Vacancy-mediated migration of vanadium in nickel monoaluminide (NiAl) [Pm-3m, no. 221] (on Al's site, paired with a vacancy of Al) was studied in optB86b-vdW on r²SCAN geometries, where its transition-state vanadium magnetic moment equals 0.96 μ_B.